DFT results

When Ti$_2$Zn (No. 63) is calculated with r2SCAN, the density is 5.56 g/cm³. When CeCuNTe (P4/nmm) is calculated with r2SCAN, the electrons per atom (filled shells, Ce 5d) is 1.7, the band centre from the valence band top (filled shells, Ce 5d) is -3.43 eV, the electrons per atom (filled shells, Ce 4f) is 1.0, the band centre from the valence band top (filled shells, Ce 4f) is -1.93 eV, the electrons per atom (filled shells, Cu 3d) is 9.8 and the band centre from the valence band top (filled shells, Cu 3d) is -2.75 eV.